Computed values

| crystal | case | functional | remark | result |
|---|---|---|---|---|
| shorted FeCAP made of (001)-oriented Pca21 ZrO2 and W(110) electrodes | single-domain ferroelectric 10 cation planes thick, misfit taken up by straining bcc W, abrupt interfaces, taking P = 0 for cubic fluorite | r²SCAN+rVV10 | not checked against measurements | out-of-plane polarisation at the film centre normalised to the bulk value 104 % |
| F-bearing fluorinated hexagonal La2O3(0001), restructured, after 3.3 HF/nm² have adsorbed | removal of one surface atom as H2O(g), surface area of 1.20 nm² per cell | rev-vdW-DF2//r²SCAN+rVV10 | not checked against measurements; a rebuilt layer, which a real surface needn't reach; an upper bound | energy cost of removal at the easiest site found, with any ligands abstracted from the surface 1.25 eV |